{"compound": "Li3Br3(ClO2)2", "space_group": "C2", "method": "r2SCAN+rVV10", "energy of formation [eV per atom]": -0.79}
{"compound": "As1 Cs3 Hg1 S1", "space_group": "No. 186", "method": "r2SCAN+rVV10", "energy of formation [eV per atom]": -0.73}
{"compound": "Fe2 Sb2 Ta1 V1", "space_group": "No. 115", "method": "r²SCAN", "energy of formation [eV per atom]": -0.14}
{"compound": "Cl4 Li1 Zr1", "space_group": "No. 10", "method": "HSE06+D3", "energy of formation [eV per atom]": -2.02}